Calculated properties

When the recoil ejection of OH from the surface of hydroxylated (-111) surface of monoclinic HfO2, with 2.3 terminal and 2.3 bridging OH per nm² (OH launched as a whole with 8.009 eV along the outward normal, its O having 2 bonds to surface Hf and lying 1.22 Å below the outermost atom, 1.31 nm² surface cell, T = 0 K, single trajectory) is calculated with r2SCAN molecular dynamics, the Δz of OH at 64.92 fs is 3.54 Å.